Calculated properties

[DFT-HSE06] PdSi3P2 (space group P1): heat of formation = -0.33 eV/atom
[r2SCAN+SOC] PtGeTe (space group No. 198) (remark: doubtful: it includes the strain energy of another functional's geometry): heat of formation = -0.46 eV/atom
[DFT (LDA)] Hf3TaS2Te3Se3 (space group No. 6) (remark: doubtful: it includes the strain energy of another functional's geometry): heat of formation = -1.06 eV/atom
[DFT-HSE06] Pt5Cu7 (space group P3m1): heat of formation = -0.16 eV/atom
[PET-OMAD-S (machine-learned potential)] LaYMo2N6 (space group No. 6): heat of formation = -0.92 eV/atom
[PET-MAD-S 1.6 (machine-learned potential)] Nb4Te3SeS4 (space group No. 6) (remark: doubtful: it includes the strain energy of another functional's geometry): heat of formation = -0.91 eV/atom
[PET-OMat-S (machine-learned potential)] RuCo4InGa2 (space group I4/mmm): heat of formation = 0.01 eV/atom
[DFT-HSE06] YPo (space group No. 225) (remark: doubtful: it includes the strain energy of another functional's geometry): heat of formation = -1.15 eV/atom
[DFT-PBEsol] Ag2Cu (space group Fmmm): heat of formation = 0.03 eV/atom
[SevenNet-l3i5+D3(BJ) (machine-learned potential)] ScCuOS (space group No. 129): heat of formation = -1.98 eV/atom
[BEEF-vdW] BaNiGe (space group P4/nmm) (remark: doubtful: it includes the strain energy of another functional's geometry): heat of formation = -0.45 eV/atom
[DFT-PBEsol] AgInZrTe3 (space group No. 11): heat of formation = -0.51 eV/atom
[SCAN+rVV10] Ga2V2O7 (space group C2/m) (remark: doubtful: it includes the strain energy of another functional's geometry): heat of formation = -2.39 eV/atom
[DFT-PBEsol] Mg3CdZn2Te3S3 (space group Pm): heat of formation = -0.78 eV/atom
[DFT-r2SCAN] inverse Heusler Fe2CoAl (remark: doubtful): heat of formation = -0.23 eV/atom
[WC] NaBa3P (space group No. 194) (remark: doubtful: it includes the strain energy of another functional's geometry): heat of formation = -0.47 eV/atom